DFT results

gaseous Cr(PF3)5
functional: PBE0-D3(BJ)
smallest Cr-P interatomic distance, central atom to ligand: 2.135 Å
r_max(Cr–P), central atom to ligand: 2.200 Å
IAO atomic charge at the Cr center: -0.27 e
central-atom Cr charge from Bader charge analysis: 0.62 e